DFT results

HISS gives C_O near the a-Al2O3/a-InGa3Zn2O8 interface (within non-crystalline InGa3Zn2O8, 5.9 Å from interface no. 1) (remark: one site in one model; one charge is only metastable; the glass itself may hold the carrier; includes a wider rearrangement of the stack; an unsure charge correction; the same calculation in HSE06 missed its lab check) a defect level (+6/+4) above EV of a-InGa3Zn2O8 of 4.52 eV. HISS predicts that O_i point defect near the interface of a-HfO2 on a-InGa3Zn2O8 (in amorphous HfO2, 3.4 Å away from interface 2, relaxed coordination 2 × Hf + 1 × O in charge state +2 and 3 × Hf in charge state -2) (remark: one site in one model; a metastable level in HSE06; includes a wider rearrangement of the stack; not converged with the cell's size; the same calculation in HSE06 missed its lab check) has a defect level (+1/0) above EV of a-InGa3Zn2O8 of 2.27 eV.